Calculated properties

Task: estimate the DFT-PBEsol result for Rb2Sn2O3 (R-3m) (+3.6% shear strain between [1-100] and [0001]) (remark: doubtful).
Answer: lowest optical phonon at the zone centre (negative if imaginary) 32.73 cm⁻¹, mean electronic relative permittivity 5.258 and long-wavelength refractive index (mean over directions) 2.293